* reaction Rh(EtCp)(cod)* → Rh(cyclo[C(CHCH3)CHCHCHCH])(cod)* + H* on Rh(111) precovered with 7.6 O per nm², 1.57 nm² cell, cod: 1,5-cyclooctadiene: harmonic transition-state theory on RPBE//rev-vdW-DF2 (remark: includes a transfer of charge that depends on the cell, and is probably overstated; the layer has a lower arrangement that the search missed; the layer rearranges into a higher form than its reference, and a lower one may exist; the search may have missed a lower arrangement of the layer; may be too fast, as any rise to the separated fragments isn't counted; the reactant is unbound in this method, so this means little) log10 of the forward rate constant in s⁻¹ (200 °C) -7.4, log10 of the forward rate constant in s⁻¹ (300 °C) -4.0, log10 of the forward rate constant in s⁻¹ (400 °C) -1.6
* chd* → cyclo[CH2CHCHCHCHCH]* + H* on Mo(110) with 1.8 CH2CHCHCH2 nm⁻² preadsorbed, 1.12 nm² cell, chd: 1,3-cyclohexadiene: harmonic transition-state theory on RPBE//rev-vdW-DF2 (remark: the layer has a lower arrangement that the search missed; may be too fast, as any rise to the separated fragments isn't counted) log10 of the forward rate constant in s⁻¹ (200 °C) 11.5, log10 of the forward rate constant in s⁻¹ (300 °C) 11.8, log10 of the forward rate constant in s⁻¹ (400 °C) 12.1
* CH3CHCHC* → CH2CHCHC* + H* step on a η2-CuAl(001) slab with Al/Cu termination, Miller indices referred to axes b < c < a: harmonic transition-state theory on rev-vdW-DF2 (remark: this method missed its lab check on barriers) log10 of the forward rate constant in s⁻¹ (200 °C) 3.1, log10 of the forward rate constant in s⁻¹ (300 °C) 4.8, log10 of the forward rate constant in s⁻¹ (400 °C) 6.0, log10 of the backward rate constant in s⁻¹ (300 °C, per site at unit coverages) 4.0
* conversion of Ru(acac)2(CO)2* to co-adsorbed Ru(acac)(CO)2* and acac* on Ru(10-15) covered beforehand with 5.9 NH per nm², 1.69 nm² cell, acac: acetylacetonate: harmonic transition-state theory on RPBE//rev-vdW-DF2 (remark: the layer rearranges into a higher form than its reference, and a lower one may exist; the search may have missed a lower arrangement of the layer; DFT didn't follow the whole path; may be too fast, as any rise to the separated fragments isn't counted; the reactant is unbound in this method, so this means little) log10 of the forward rate constant in s⁻¹ (200 °C) 4.0, log10 of the forward rate constant in s⁻¹ (300 °C) 6.0, log10 of the forward rate constant in s⁻¹ (400 °C) 7.4
* *Si2H6 + *Cl → *SiH3SiH2 + *HCl on NiSi(010) (Ni/Si-terminated, cell axes b < a < c): harmonic transition-state theory on RPBE//rev-vdW-DF2 (remark: an adsorbate has partly split; the barrier may be far too high, as the path may not begin at the reactant's lowest pose) log10 of the forward rate constant in s⁻¹ (200 °C, per site at unit coverages) 0.6, log10 of the forward rate constant in s⁻¹ (300 °C, per site at unit coverages) 2.8, log10 of the forward rate constant in s⁻¹ (400 °C, per site at unit coverages) 4.4
* surface reaction CHOH* → HCO* + H* on aluminum-terminated D023-ZrAl3(110): harmonic transition-state theory on optB88-vdW//rev-vdW-DF2 (remark: the same calculation in rev-vdW-DF2 missed its lab check on barriers) log10 of the forward rate constant in s⁻¹ (200 °C) 6.6, log10 of the forward rate constant in s⁻¹ (300 °C) 7.5, log10 of the forward rate constant in s⁻¹ (400 °C) 8.2, log10 of the backward rate constant in s⁻¹ (300 °C, per site at unit coverages) 0.7
* reaction Ir(MeCp)(cod)* → Ir(cyclo[CCH2CH2CHCHCH2CH2CH])(MeCp)* + H* on Ir(211) precovered with 1.1 (MeCp) per nm², 1.82 nm² cell, cod: 1,5-cyclooctadiene: harmonic transition-state theory on RPBE//rev-vdW-DF2 (remark: an adsorbate's ring lies on the surface, and has nearly left its metal; may be too fast, as any rise to the separated fragments isn't counted) log10 of the forward rate constant in s⁻¹ (200 °C) 8.5, log10 of the forward rate constant in s⁻¹ (300 °C) 9.2, log10 of the forward rate constant in s⁻¹ (400 °C) 9.8
* SiH3F* → SiH2F* + H* step on ZrSi2(021) with Si termination and axes c < a < b: harmonic transition-state theory on RPBE//rev-vdW-DF2 (remark: the barrier may be too low, as DFT didn't follow the whole path) log10 of the forward rate constant in s⁻¹ (200 °C) 10.1, log10 of the forward rate constant in s⁻¹ (300 °C) 10.5, log10 of the forward rate constant in s⁻¹ (400 °C) 10.8, log10 of the backward rate constant in s⁻¹ (300 °C, per site at unit coverages) 2.1, log10 of the reaction probability per collision from the gas (300 °C) -5.5
* breakup of the adsorbed ruthenium complex Ru(cyclo[CH2CHCHCHCHCH])(C6H6) into surface-bound Ru(C6H6) and cyclo[CH2CHCHCHCHCH] fragments on RuAl(110) terminated by aluminum and ruthenium: harmonic transition-state theory on rev-vdW-DF2 (remark: this method missed its lab check on barriers; an adsorbate's ring lies on the surface, and has nearly left its metal) log10 of the forward rate constant in s⁻¹ (200 °C) 7.7, log10 of the forward rate constant in s⁻¹ (300 °C) 8.7, log10 of the forward rate constant in s⁻¹ (400 °C) 9.4
* reaction NiCp(NO)* → Ni(NO)* + (Cp)* on Al/Ni-terminated NiAl(110) precovered with 10.7 H per nm², surface cell area 0.94 nm²: harmonic transition-state theory on rev-vdW-DF2 (remark: this method missed its lab check on clean surfaces' barriers; the layer rearranges into a higher form than its reference, and a lower one may exist; the barrier may be too high, as the path starts above the reactants' lowest state; the saddle has no imaginary mode on a rigid slab; may be too fast, as any rise to the separated fragments isn't counted) log10 of the forward rate constant in s⁻¹ (200 °C) -22.0, log10 of the forward rate constant in s⁻¹ (300 °C) -15.9, log10 of the forward rate constant in s⁻¹ (400 °C) -11.6
* AlI3* dissociation to AlI2* and I* on the Al/Rh-terminated RhAl(110) surface at a preadsorbed CH2CHCH2 coverage of 3.0 nm⁻², surface cell area 1.01 nm²: harmonic transition-state theory on RPBE//rev-vdW-DF2 (remark: no saddle, and the path may rise further; may be too fast, as any rise to the separated fragments isn't counted) log10 of the forward rate constant in s⁻¹ (200 °C) 2.6, log10 of the forward rate constant in s⁻¹ (300 °C) 4.3, log10 of the forward rate constant in s⁻¹ (400 °C) 5.5, log10 of the reaction probability per collision from the gas (300 °C, if the layer doesn't block it) -10.5
* SiI2N(CH3)2* → SiIN(CH3)2* + I* on the Si-terminated Mo5Si3(110) surface: harmonic transition-state theory on optB88-vdW//rev-vdW-DF2 (remark: the same calculation in rev-vdW-DF2 missed its lab check on barriers) log10 of the forward rate constant in s⁻¹ (200 °C) 11.4, log10 of the forward rate constant in s⁻¹ (300 °C) 11.6, log10 of the forward rate constant in s⁻¹ (400 °C) 11.8, log10 of the backward rate constant in s⁻¹ (300 °C, per site at unit coverages) 1.6
* Si3H8* + Br* → SiH3SiH2SiH2* + HBr* on Si/Ti-terminated C54-type TiSi2(131) (a < b < c setting): harmonic transition-state theory on RPBE//rev-vdW-DF2 (remark: the saddle has no imaginary mode on a rigid slab; close to its periodic image, so may depend on the cell's size) log10 of the forward rate constant in s⁻¹ (200 °C, per site at unit coverages) -9.2, log10 of the forward rate constant in s⁻¹ (300 °C, per site at unit coverages) -5.3, log10 of the forward rate constant in s⁻¹ (400 °C, per site at unit coverages) -2.5
* Si2Cl6* → SiCl2SiCl3* + Cl* on Br-precovered, Si-terminated tetragonal MoSi2(112) (4.8 Br/nm²), surface cell area 1.24 nm²: harmonic transition-state theory on r2SCAN+rVV10//rev-vdW-DF2 (remark: the same calculation in rev-vdW-DF2 missed its lab check on clean surfaces' barriers; the surface itself rearranges; the layer rearranges into a higher form than its reference, and a lower one may exist; the saddle is mainly another motion than the bond's breaking; may be too fast, as any rise to the separated fragments isn't counted) log10 of the forward rate constant in s⁻¹ (200 °C) -7.1, log10 of the forward rate constant in s⁻¹ (300 °C) -3.8, log10 of the forward rate constant in s⁻¹ (400 °C) -1.5, log10 of the reaction probability per collision from the gas (300 °C, if the layer doesn't block it) -17.4
* COH* → CO* + H* on Hf/N-terminated HfN(100): harmonic transition-state theory on rev-vdW-DF2 (remark: this method missed its lab check on barriers) log10 of the forward rate constant in s⁻¹ (200 °C) 5.4, log10 of the forward rate constant in s⁻¹ (300 °C) 6.7, log10 of the forward rate constant in s⁻¹ (400 °C) 7.6, log10 of the backward rate constant in s⁻¹ (300 °C, per site at unit coverages) -8.1
* cyclo[CH(SiH)CHCHCHCH]* -> (Cp)* + SiH* on Co/Si-terminated CoSi2(110): harmonic transition-state theory on RPBE//rev-vdW-DF2 log10 of the forward rate constant in s⁻¹ (200 °C) 9.6, log10 of the forward rate constant in s⁻¹ (300 °C) 10.4, log10 of the forward rate constant in s⁻¹ (400 °C) 11.0, log10 of the backward rate constant in s⁻¹ (300 °C, per site at unit coverages) 4.5
* reaction Ti(CH3CH(CH2)CH3)CpCl2* + H* → TiCpCl2* + CH3CH(CH3)CH3* on Al-terminated Al3Ti(110): harmonic transition-state theory on rev-vdW-DF2 (remark: this method missed its lab check on barriers; an adsorbate's ring lies on the surface, and has nearly left its metal) log10 of the forward rate constant in s⁻¹ (200 °C, per site at unit coverages) 4.7, log10 of the forward rate constant in s⁻¹ (300 °C, per site at unit coverages) 6.2, log10 of the forward rate constant in s⁻¹ (400 °C, per site at unit coverages) 7.2
* the reaction SiHF3* → SiHF2* + F* on Si/Ti-terminated Ti5Si3(0001): harmonic transition-state theory on rev-vdW-DF2 (remark: this method missed its lab check on barriers; the program warned about an electronic state; the barrier may be too low, as DFT didn't follow the whole path; it probably has a faster way to split) log10 of the forward rate constant in s⁻¹ (200 °C) 10.8, log10 of the forward rate constant in s⁻¹ (300 °C) 11.2, log10 of the forward rate constant in s⁻¹ (400 °C) 11.4, log10 of the backward rate constant in s⁻¹ (300 °C, per site at unit coverages) 0.9, log10 of the reaction probability per collision from the gas (300 °C) 0.0
* the reaction Mo((CH3)3CN)2(N(CH3)2)2* → Mo(CH3C(CH2)(CH3)N)((CH3)3CN)(N(CH3)2)2* + H* on Si-terminated Mo3Si(110): harmonic transition-state theory on optB88-vdW//rev-vdW-DF2 (remark: the same calculation in rev-vdW-DF2 missed its lab check on barriers) log10 of the forward rate constant in s⁻¹ (200 °C) -4.9, log10 of the forward rate constant in s⁻¹ (300 °C) -1.8, log10 of the forward rate constant in s⁻¹ (400 °C) 0.5
* surface reaction Al(N(CH3)2)F(ads) → Al(N(CH3)2)(ads) + F(ads) on Ni2Al3(10-11) with Al termination: harmonic transition-state theory on r2SCAN+rVV10//rev-vdW-DF2 (remark: the same calculation in rev-vdW-DF2 missed its lab check on barriers) log10 of the forward rate constant in s⁻¹ (200 °C) 3.5, log10 of the forward rate constant in s⁻¹ (300 °C) 5.1, log10 of the forward rate constant in s⁻¹ (400 °C) 6.1, log10 of the backward rate constant in s⁻¹ (300 °C, per site at unit coverages) 6.1
* bromine transfer to the surface (TaBr5* → TaBr4* + Br*) on Si-terminated TaSi2(10-12) with an initial Si adatom density of 11.8 nm⁻², surface cell area 1.53 nm²: harmonic transition-state theory on optB88-vdW//rev-vdW-DF2 (remark: the same calculation in rev-vdW-DF2 missed its lab check on clean surfaces' barriers; may be too fast, as any rise to the separated fragments isn't counted) log10 of the forward rate constant in s⁻¹ (200 °C) 12.9, log10 of the forward rate constant in s⁻¹ (300 °C) 12.9, log10 of the forward rate constant in s⁻¹ (400 °C) 12.9, log10 of the reaction probability per collision from the gas (300 °C) 0.0
* the reaction SiH2I2* → SiH2I* + I* on Si-terminated IrSi(011) (axes b < a < c) precovered with 5.1 F per nm², 1.57 nm² cell: harmonic transition-state theory on rev-vdW-DF2 (remark: this method missed its lab check on clean surfaces' barriers; it may split as it lands) log10 of the forward rate constant in s⁻¹ (200 °C) 6.7, log10 of the forward rate constant in s⁻¹ (300 °C) 7.7, log10 of the forward rate constant in s⁻¹ (400 °C) 8.4
* reaction Ru(CO)4* → Ru(CO)3* + CO* on Ru/Si-terminated CsCl-type RuSi(110) precovered with 6.2 CH3 per nm², surface cell area 0.97 nm²: harmonic transition-state theory on optB88-vdW//rev-vdW-DF2 (remark: the same calculation in rev-vdW-DF2 missed its lab check on clean surfaces' barriers; the surface itself rearranges; an adsorbed state may be short-lived; the layer rearranges into a higher form than its reference, and a lower one may exist; no saddle, as the path falls straight to the products; may be too fast, as any rise to the separated fragments isn't counted) log10 of the forward rate constant in s⁻¹ (200 °C) 13.0, log10 of the forward rate constant in s⁻¹ (300 °C) 13.1, log10 of the forward rate constant in s⁻¹ (400 °C) 13.1
* the reaction Co(CH2CHCH2)(CO)3* → Co(CH2CHCH2)(CO)2* + CO* on Co/Si-terminated CoSi(100) precovered with 15.4 H per nm², 1.56 nm² cell: harmonic transition-state theory on RPBE//rev-vdW-DF2 (remark: an adsorbed state may be short-lived; may be too fast, as any rise to the separated fragments isn't counted; the reactant is unbound in this method, so this means little) log10 of the forward rate constant in s⁻¹ (200 °C) 12.3, log10 of the forward rate constant in s⁻¹ (300 °C) 12.6, log10 of the forward rate constant in s⁻¹ (400 °C) 12.8